DFT results

BaCHF2 (P-1), (0001) surface
functional: r2SCAN+rVV10
E_surf: 0.12 J m⁻²

Sr2Ca2Cu(PO4)3 (I-4)
functional: DFT (r2SCAN)
magnetic moment: 0.00 μB/atom